Simulation summary

r2SCAN+D3(BJ)-ATM+SOC run on TaTiRu10 [Imm2] finished: density of states N(E) averaged over approximately E_F ± 0.4 eV = 1.015 states/eV per atom
GGA-PBEsol run on Ag4 In3 La2 Zn1 [Amm2] finished: density of states N(E) averaged over approximately E_F ± 0.4 eV = 0.675 states/eV per atom, Γ-point frequency of the computational cell's topmost phonon branch = 229.9 cm-1
r²SCAN run on FeGe [Pm-3m] (remark: doubtful) finished: density of states N(E) averaged over approximately E_F ± 0.4 eV = 0.437 states/eV per atom
rev-vdW-DF2 run on WTe3Se8 [R-3m] finished: density of states N(E) averaged over approximately E_F ± 0.4 eV = 0.389 states/eV per atom